{"formula": "orthorhombic GeMoSi", "sg": "No. 63", "case": "+3.38% shear strain between [100] and [010]", "xc": "PET-OMat-S (machine-learned potential)", "energy relative to the unstrained cell [meV/atom]": 7.198, "shear stress [GPa]": 4.767}
{"formula": "orthorhombic BaO6PbSn2", "sg": "No. 38", "case": "+0.5% biaxial strain in the (001) plane", "xc": "DFT-PBEsol", "remark": "without LO-TO splitting", "top optical phonon [cm⁻¹]": 674}